Computed values

Within r2SCAN+rVV10, Zr(NEtMe)4 adsorbed on bare rutile TiO2(110) (coverage 0.65 per nm², intact) (remark: partly dissociated, with a bond stretched by over 18%; at best metastable, as a reacted form is lower in r2SCAN+rVV10; a bond of the surface opens) is found to have a net QTAIM charge of the adsorbate of 0.32 e and an adsorption-induced vacuum level shift of -0.94 eV. Within rev-vdW-DF2, CH₃O/Ru(101̄5) with 1.8 acac nm⁻² preadsorbed (1.69 nm² cell, acac: acetylacetonate) is found to have a net atoms-in-molecules (AIM) charge of the adsorbate of -0.47 e, an adsorption-induced work function change of 0.17 eV and a highest-frequency harmonic mode of the adsorbate of 2991 1/cm. CH3CC adsorbed on Ru/Si-terminated CsCl-type RuSi(110) precovered with 14.4 Si per nm² (0.97 nm² cell) was studied in rev-vdW-DF2, where its net atoms-in-molecules (AIM) charge of the adsorbate equals -3.06 e, its adsorption-induced work function change equals -0.22 eV and its highest-frequency harmonic mode of the adsorbate equals 2985 1/cm. Within rev-vdW-DF2, O(ads) on Ir(211) with an existing CO coverage of 9.1 nm⁻² (1.09 nm² cell) is found to have a net atoms-in-molecules (AIM) charge of the adsorbate of -0.71 e, an adsorption-induced work function change of 0.00 eV and a highest-frequency harmonic mode of the adsorbate of 592 1/cm. Within rev-vdW-DF2, SiFCH3 adsorbed on Si-terminated ZrSi2(021) (axes c < a < b) is found to have a net atoms-in-molecules (AIM) charge of the adsorbate of 0.02 e, an adsorption-induced work function change at a coverage of one adsorbate per 0.92 nm² of -0.29 eV and a highest-frequency harmonic mode of the adsorbate of 3025 1/cm. AlH3(N(CH3)3) adsorbed on Al-terminated RuAl(100) precovered with 5.6 Cl per nm² (1.07 nm² cell) was studied in rev-vdW-DF2 (remark: the search may have missed a lower arrangement of the layer), where its net atoms-in-molecules (AIM) charge of the adsorbate equals -0.20 e, its adsorption-induced work function change equals -1.60 eV and its highest-frequency harmonic mode of the adsorbate equals 3066 1/cm. Within rev-vdW-DF2, CH₃CH on the Al-terminated (110) surface of D0₂₃ ZrAl₃ is found to have a net atoms-in-molecules (AIM) charge of the adsorbate of -1.38 e, an adsorption-induced work function change at a coverage of one adsorbate per 1.47 nm² of 0.07 eV and a highest-frequency harmonic mode of the adsorbate of 2948 1/cm. Within rev-vdW-DF2, SiH₃ adsorbed on (110)-oriented molybdenum after prior adsorption of 2.3 C₅H₅ groups per nm² (1.75 nm² cell) is found to have a net atoms-in-molecules (AIM) charge of the adsorbate of -0.62 e, an adsorption-induced work function change of 0.19 eV and a highest-frequency harmonic mode of the adsorbate of 2050 1/cm. Within r2SCAN+rVV10, ZnEt2 adsorbed on diamond(111), with one H on each top C atom (coverage 1.14 per nm², intact) is found to have a net QTAIM charge of the adsorbate of -0.02 e and an adsorption-induced vacuum level shift of 0.00 eV. Within r2SCAN+rVV10, NH₂ on H-terminated 4H-SiC(0001̄), all top-layer C dangling bonds capped by H (coverage 1.02 per nm², intact) (remark: at best metastable, as a reacted form is lower in r2SCAN+rVV10; a bond of the surface opens) is found to have a net QTAIM charge of the adsorbate of -0.81 e, an adsorption-induced vacuum level shift of 0.12 eV and an absolute Hirshfeld spin moment of the adsorbate of 0.00 Bohr magnetons. Within r2SCAN+rVV10, Zr(NMe2)4 adsorbed on bare β-Si3N4(0001) (coverage 0.67 per nm², intact) (remark: partly dissociated, with a bond stretched by over 18%; the surface is metastable, as it has a lower form) is found to have a net QTAIM charge of the adsorbate of -0.30 e and an adsorption-induced vacuum level shift of -1.39 eV. atomic O adsorbed on Si-terminated IrSi(011) (axes b < a < c) precovered with 15.3 Si per nm² (1.57 nm² cell) was studied in rev-vdW-DF2 (remark: the layer is metastable), where its net atoms-in-molecules (AIM) charge of the adsorbate equals -1.62 e, its adsorption-induced work function change equals 0.05 eV and its highest-frequency harmonic mode of the adsorbate equals 593 1/cm. Within rev-vdW-DF2, atomic Ir adsorbed on Al/Ir-terminated IrAl(110) precovered with 6.8 Al(CH3) per nm² (1.02 nm² cell) (remark: the layer rearranges into a higher form than its reference, and a lower one may exist) is found to have a net atoms-in-molecules (AIM) charge of the adsorbate of -2.87 e, an adsorption-induced work function change of 0.66 eV and a highest-frequency harmonic mode of the adsorbate of 148 1/cm. Within rev-vdW-DF2, CH₃C(CH₂)(CH₃)NH₂ on Co(0001) is found to have a net atoms-in-molecules (AIM) charge of the adsorbate of -0.25 e, an adsorption-induced work function change at a coverage of one adsorbate per 0.85 nm² of -1.38 eV and a highest-frequency harmonic mode of the adsorbate of 3382 1/cm. adsorbed O atom on δ-phase Ni₂Si(100) (setting b < a < c) with Ni termination and a precoverage of 13.4 Si per nm² (1.05 nm² cell) was studied in rev-vdW-DF2, where its net atoms-in-molecules (AIM) charge of the adsorbate equals -1.64 e, its adsorption-induced work function change equals 0.01 eV and its highest-frequency harmonic mode of the adsorbate equals 774 1/cm. Within rev-vdW-DF2, cyclo[CH2CH2CHCHCH] adsorbed on Al/Cu-terminated θ-CuAl2(101) is found to have a net atoms-in-molecules (AIM) charge of the adsorbate of -0.66 e, an adsorption-induced work function change at a coverage of one adsorbate per 1.41 nm² of -0.39 eV and a highest-frequency harmonic mode of the adsorbate of 3110 1/cm. SiH₃Cl on Br-covered, Si-terminated TiSi₂(111) (C54 phase, Br coverage 8.8 nm⁻²) (1.36 nm² cell) was studied in rev-vdW-DF2 (remark: the surface itself rearranges; the layer rearranges into a lower form than its reference; the search may have missed a lower arrangement of the layer; may include a further rebuilding of the surface; the layer is metastable), where its net atoms-in-molecules (AIM) charge of the adsorbate equals -0.01 e, its adsorption-induced work function change equals 0.15 eV and its highest-frequency harmonic mode of the adsorbate equals 2203 1/cm. Within rev-vdW-DF2, Al(CH₃)₂ adsorbed on Al-terminated γ-TiAl(110) precovered with 7.3 Br per nm² (1.37 nm² cell) (remark: the surface itself rearranges; the layer rearranges into a lower form than its reference; the layer has a lower arrangement that the search missed; may include a further rebuilding of the surface) is found to have a net atoms-in-molecules (AIM) charge of the adsorbate of 0.81 e, an adsorption-induced work function change of -0.55 eV and a highest-frequency harmonic mode of the adsorbate of 3020 1/cm. Rh(Me-amd) adsorbed on Si-terminated MnP-type RhSi(011) (axes b < a < c) precovered with 15.2 Si per nm² (1.58 nm² cell, Me-amd: N,N'-dimethylacetamidinate) was studied in rev-vdW-DF2, where its net atoms-in-molecules (AIM) charge of the adsorbate equals -1.54 e, its adsorption-induced work function change equals -0.87 eV and its highest-frequency harmonic mode of the adsorbate equals 3081 1/cm. Within rev-vdW-DF2, MoBr₄ adsorbed on the silicon-terminated (112) face of tetragonal MoSi₂ already covered with 5.6 iodine atoms per square nanometer (1.24 nm² cell) (remark: the surface itself rearranges; the layer rearranges into a higher form than its reference, and a lower one may exist; the search may have missed a lower arrangement of the layer) is found to have a net atoms-in-molecules (AIM) charge of the adsorbate of -0.93 e, an adsorption-induced work function change of 0.10 eV and a highest-frequency harmonic mode of the adsorbate of 250 1/cm. Within r2SCAN+rVV10, OH on Si(111) terminated by one F atom per surface Si atom (coverage 0.87 per nm², intact) (remark: an idealized termination; a bond of the surface opens) is found to have a net QTAIM charge of the adsorbate of -0.82 e, an adsorption-induced vacuum level shift of -0.44 eV and an absolute Hirshfeld spin moment of the adsorbate of 0.05 Bohr magnetons. Ni(iPr-amd) adsorbed on Ni/Si-terminated NiSi(010) (axes b < a < c) (iPr-amd: N,N'-diisopropylacetamidinate) was studied in rev-vdW-DF2, where its net atoms-in-molecules (AIM) charge of the adsorbate equals -0.81 e, its adsorption-induced work function change at a coverage of one adsorbate per 1.73 nm² equals -1.06 eV and its highest-frequency harmonic mode of the adsorbate equals 3131 1/cm. Within r2SCAN+rVV10, MoO₂Cl₂ adsorbed on tetragonal SrTiO₃(001) with a hydroxylated SrO termination carrying 3.3 OH shared between two Sr atoms and 3.3 lattice OH per square nanometre (coverage 0.83 per nm², intact) (remark: the real surface's reconstruction is left out; the surface is metastable, as it has a lower form; at best metastable, as a reacted form is lower in r2SCAN+rVV10) is found to have a net QTAIM charge of the adsorbate of -0.55 e and an adsorption-induced vacuum level shift of 1.84 eV. Within rev-vdW-DF2, HF on the Si-terminated (101̄2) surface of NbSi₂ precovered with 16.3 F/nm² (1.53 nm² cell) (remark: the surface itself rearranges; the layer has a lower arrangement that the search missed; may include a further rebuilding of the surface) is found to have a net atoms-in-molecules (AIM) charge of the adsorbate of -0.01 e, an adsorption-induced work function change of 0.02 eV and a highest-frequency harmonic mode of the adsorbate of 3776 1/cm. Within rev-vdW-DF2, Si(CH₃)₃ adsorbed on Al/Cu-terminated η2-CuAl(001) (axes b < c < a) is found to have a net atoms-in-molecules (AIM) charge of the adsorbate of -0.53 e, an adsorption-induced work function change at a coverage of one adsorbate per 1.23 nm² of 0.01 eV and a highest-frequency harmonic mode of the adsorbate of 3006 1/cm. Within r2SCAN+rVV10, RuCp2 adsorbed on bare rutile GeO2(110) (coverage 0.93 per nm², intact) is found to have a net QTAIM charge of the adsorbate of 0.36 e and an adsorption-induced vacuum level shift of -2.40 eV. Within r2SCAN+rVV10, SF6 adsorbed on fluorinated wurtzite ZnO(10-10), with 11.9 F per nm² (coverage 0.75 per nm², intact) (remark: the surface is metastable, as it has a lower form) is found to have a net QTAIM charge of the adsorbate of -0.02 e and an adsorption-induced vacuum level shift of -0.16 eV. SiH/Mo₃Si(110) (Si-terminated, Si precoverage 14.8 nm⁻²) (1.35 nm² cell) was studied in rev-vdW-DF2 (remark: an adsorbed state may be short-lived; the layer has a lower arrangement that the search missed), where its net atoms-in-molecules (AIM) charge of the adsorbate equals -0.03 e, its adsorption-induced work function change equals -0.11 eV and its highest-frequency harmonic mode of the adsorbate equals 2061 1/cm. adsorbed ScCl₃ on Al₃Sc(111) (mixed Al/Sc termination, CH₃ precoverage 8.6 nm⁻²) (1.16 nm² cell) was studied in rev-vdW-DF2 (remark: the layer rearranges into a higher form than its reference, and a lower one may exist), where its net atoms-in-molecules (AIM) charge of the adsorbate equals -0.23 e, its adsorption-induced work function change equals 1.90 eV and its highest-frequency harmonic mode of the adsorbate equals 402 1/cm. aniline adsorbed on α-cristobalite SiO2(101) with 4.9 NH2 per nm² (coverage 0.61 per nm², intact) was studied in r2SCAN+rVV10 (remark: the surface is metastable, as it has a lower form), where its net QTAIM charge of the adsorbate equals 0.00 e and its adsorption-induced vacuum level shift equals 0.43 eV. SiH2(NHtBu)2 adsorbed on Si0.5Ge0.5(100), with OH on each dimer's Si and H on its Ge, on alternate sides of the row (coverage 0.41 per nm², intact) was studied in r2SCAN+rVV10 (remark: one random arrangement of the alloy), where its net QTAIM charge of the adsorbate equals 0.09 e and its adsorption-induced vacuum level shift equals -0.22 eV. EtSH adsorbed on AlN(0001), with OH on three in four of the top Al atoms and H2O on the rest (coverage 1.00 per nm², intact) was studied in r2SCAN+rVV10 (remark: the slab has an unscreened polarization field; the surface is metastable, as it has a lower form), where its net QTAIM charge of the adsorbate equals 0.02 e and its adsorption-induced vacuum level shift equals 0.10 eV.